DFT results

Compound & Space group & System & Method & Remark & Result \\
\hline
non-crystalline Ga-Zn oxide of metal composition Ga:Zn = 5:1 & - & O atom (bonded to 2 Ga and 1 Zn; 3.86 Å from the defect) at interstitial H (charge +1; as a hydroxyl; nearest metals Ga at 2.4 Å, Ga at 2.6 Å, Ga at 2.6 Å, Ga at 2.8 Å and Ga at 3.4 Å) & HSE06 on r2SCAN geometries & such values missed their lab check; a learned potential made the glass; includes a lasting rearrangement of the glass & nuclear quadrupole coupling constant C_Q of ¹⁷O 3.71 MHz \\
non-crystalline Ga-Zn oxide of metal composition Ga:Zn = 1:5 & - & O atom (bonded to 1 Ga and 3 Zn; 3.52 Å from the defect) at an O vacancy holding one H (charge +1; as H on metal; the missing O was bonded to 1 Ga and 2 Zn; nearest metals Ga at 1.9 Å, Zn at 2.0 Å, Zn at 2.6 Å, Zn at 2.8 Å and Zn at 2.9 Å) & HSE06 on r2SCAN geometries & such values missed their lab check; a learned potential made the glass; includes a lasting rearrangement of the glass & nuclear quadrupole coupling constant C_Q of ¹⁷O -3.30 MHz \\
Cl-decorated O vacancy near the interface of amorphous SiO$_{2}$ on amorphous InGaZnO$_{4}$ & - & distance from interface 1 into the amorphous InGaZnO$_{4}$: 0.8 Å & HISS & one site in one model; shallow levels aren't counted & preferred charge state for a Fermi level at the valence band top of amorphous InGaZnO$_{4}$ 3 e; stable charge state with the Fermi level at the conduction band minimum of a-InGaZnO$_{4}$ 1 e \\
Zr2PdH2 & I4/mmm & r2SCAN structure & PBEsol + Boltzmann transport with a constant mean free path & the same calculation in r2SCAN missed its lab check & apparent carrier concentration from the magnitude of the mean Hall coefficient at 295 K 7.62 ×10²² cm⁻³; μ$_{H}$(295 K) per nm of mean free path 0.888 cm²/(V s) \\
adsorbed H atom (H_ad) on free-standing monolayer 1T-ZrS$_{2}$ & - & - & r2SCAN+rVV10+SOC & depends on the cell's size; the same atoms are lower as another defect; such values missed their lab check & (0/-) CTL above the VBM 1.91 eV; (0/-) CTL below the CBM -0.41 eV; (0/-1) charge transition level relative to the vacuum level -4.85 eV \\
the aqueous cleavage of the Ge-Si bond of Ge(OSiH3)2(SiH3)-SiH3 (a cluster model of SiGe under its native oxide) by HF2⁻ & - & 3 further explicit waters, etchant at 1 mol/L, an alternative to the lowest path found, associative path & LC-ωPBE-D3(BJ)/SMD//B3LYP-D4 & this method missed its lab check; rough, as a constrained structure stands in for a saddle; ωB97M-V's barriers for Ge and SiGe are far above those from measured etch rates & Gibbs energy of activation at 25 °C taken as the largest increase from the reactants or any preceding minimum 165.8 kJ/mol \\
amorphous Si3N4 with 4.3 NH2 and 4.3 NH per nm² & - & RuO4 adsorbed on a full inhibitor layer of octylphosphonic acid (bound by OctPO3H2 + NH2* → PC8H18O3* + NH3; 4.3 per nm²), 1.16 nm² cell & r2SCAN+rVV10 & one patch of a glass that a learned potential made; the slab has a lower form & d$_{min}$(Ru_molecule–H_inhibitor) 3.06 Å; elevation of the precursor's Ru above the highest non-hydrogen atom of the undisturbed layer -1.3 Å; net Bader charge of the adsorbed molecule -0.07 e \\
AlRu & Pm-3m, no. 221 & vacant ruthenium site & DFT (PBEsol) & the same calculation in r2SCAN missed its lab check on diffusion in compounds; uses lower magnetic states in which it wasn't relaxed & E$_{mig}$ 2.22 eV; E$_{a}$ of diffusion including the defect formation energy, stoichiometric compound at 300 °C 3.81 eV \\
Ca-doped polar orthorhombic (Pca2_1) ZrO$_{2}$ with Ca on 3.12% of cation sites, compensating vacancies on 1.56% and uncompensated vacancies on 3.12% of the O sites & - & at zero stress, single quasirandom Zr$_{31}$CaO$_{61}$ supercell without domain walls, tensor axes: 1 long axis, 3 along P (P = 0 in fluorite) & HSE06 hybrid DFT & not checked against measurements & piezoelectric modulus e$_{33}$ -1.38 C m⁻²; piezoelectric modulus e$_{31}$ -1.28 C m⁻²; piezoelectric modulus e$_{32}$ -1.49 C m⁻²; piezoelectric modulus e$_{15}$ -0.19 C m⁻²; piezoelectric modulus e$_{24}$ 0.62 C m⁻² \\
amorphous form of InGaZnO$_{4}$ & - & 13 O atoms (those within 4 Å of the defect) at an O vacancy holding one H (charge +1; as H on metal; the missing O was bonded to 3 In and 1 Ga; nearest metals In at 1.9 Å, In at 2.1 Å, Ga at 2.4 Å, In at 2.4 Å and Ga at 3.3 Å) & r2SCAN meta-GGA & not checked against measurements; a learned potential made the glass; includes a lasting rearrangement of the glass; without the cell's charged background, about 0.2 eV higher per unit of positive charge & mean initial-state ΔE$_{B}$(O 1s) relative to the same atoms with no defect 0.23 eV \\
B-doped wurtzite Al$_{0.75}$Sc$_{0.25}$N with B on 12.5% of cation sites & - & 0 GPa, one Al$_{30}$Sc$_{12}$B$_{6}$N$_{48}$ quasirandom supercell, lowest of the unconstrained ferroelectric switching paths found, 48 formula units & HSE06 on r2SCAN+rVV10 geometries & not checked against measurements & switching barrier E$_{b}$ 42.9 meV per formula unit \\
transition state of the gas-phase abstraction Ni(acac)2 + Cl → Ni(CH3C(O)CHC(CH2)O)(acac) + HCl & - & quartet path; acac: acetylacetonate & ωB97X-D3(BJ) & - & distance between the C and H atoms of the bond being broken 1.30 Å; MBO(C–H) for the breaking bond 0.51; forming Cl–H bond length 1.53 Å; Mayer bond order of the forming Cl-H bond 0.52 \\